Simulation summary

According to r²SCAN, TbPd2Ga in Pnma, No. 62 has a cell volume per atom of 18.2 Å³/atom. According to r²SCAN, K2TiSnO4 in Pmmn, No. 59 has a cell volume per atom of 17.7 Å³/atom.